First-principles data

Q: What does HSE06 give for Rh3PtGa2 [P-3m1]?
A: The lowest zone-centre optic mode frequency (negative when imaginary) is 110.3 1/cm.

Task: estimate the PBEsol result for HgZnBe2S4 [P-42m, tetragonal] (+0.5% biaxial strain parallel to (001)).
Answer: computed minimum vertical band gap 1.887 eV

Task: estimate the PBEsol result for TiZrHf2N4 [P3m1, trigonal].
Answer: bulk elastic modulus 274 GPa

Q: What does rVV10 give for NbWSSe3 [P3m1]?
A: The lowest zone-centre optic mode frequency (negative when imaginary) is 20.94 1/cm.